Simulation summary

YAG (Y3Al5O12), point defect Fe(Y) / DD-RSH-CAM / nearest-neighbour distance dNN of Fe (neighbour: O), charge +3 1.89 Å / iron displacement from the lattice site in the +3 charge state 0.71 Å / nearest-neighbour distance dNN of Fe (neighbour: O), charge +2 1.94 Å / iron displacement from the lattice site in the +2 charge state 0.67 Å / nearest-neighbour distance dNN of Fe (neighbour: O), charge +1 1.94 Å / iron displacement from the lattice site in the +1 charge state 0.66 Å
hexagonal La2O3, point defect Fe(La) / DFT (r2SCAN) / nearest-neighbour distance dNN of Fe (neighbour: O), charge +3 1.69 Å / iron displacement from the lattice site in the +3 charge state 0.67 Å / nearest-neighbour distance dNN of Fe (neighbour: O), charge +2 1.72 Å / iron displacement from the lattice site in the +2 charge state 0.80 Å / nearest-neighbour distance dNN of Fe (neighbour: O), charge +1 1.78 Å / iron displacement from the lattice site in the +1 charge state 0.78 Å